DFT results

tetragonal Ac4GeSe3 (I4/mmm, tetragonal) by DFT-r2SCAN => shear modulus 35 GPa, Young's modulus 88 GPa